Computed values

Sr2MnGe2OS6 (P-421m) / rMS-RPBEl (remark: not the ground state) / largest spin moment on one atom 4.359 μB